Simulation summary

Crystal & Space group & Case & Functional & Remark & Result \\
\hline
Bi3SbSeTe5 & Cm & - & HSE06+D3(BJ) & - & computed energy gap 0.9 eV \\
MgPb3O4 & I4mm & - & HSE06@PBE & - & computed energy gap 3.0 eV \\
Ta-W-Mo compound Ta2WMo2 & C2/m & (1 0 0) slab, 6.5 Å thick layer & r2SCAN & - & density of states within about 0.2 eV of the Fermi energy 1.107 states/eV per atom \\
PdSe2 & Pa-3 & Sb substituting for Se, 12.5% Sb & WC & - & density of states within about 0.4 eV of the Fermi energy 0.543 states/eV per atom \\
NbWTe4 & P-6m2 & neutral Nb vacancy, 24-atom cell, from the pure elements & PBE & doubtful: it includes the strain energy of another functional's geometry & E_form 2.2 eV \\
magnesium zinc oxide (MgZn5O6) & R3 & - & PBEsol & - & enthalpy of formation -1.7 eV atom⁻¹ \\
SnTiSrBaO6 & I-4 & Sb_Ti defect, site fraction 1/4 & PW91 & doubtful: the moment doesn't fit the electron count, so bands are partly filled on this k-mesh & net spin magnetic moment per cell 0.765 μB; maximum spin magnetic moment on a single atom 0.151 μB \\
Al6Sb2PAs3 & P31m & - & PBEsol & - & enthalpy of formation -0.3 eV atom⁻¹ \\